First-principles data

[PBEsol+D3(BJ)] CdHgZn2Te3Se (space group Pm): conduction-band effective mass = 0.04 m0
[DFT-PBEsol] SrYAgSSe2 (space group Cmcm): conduction-band effective mass = 0.64 m0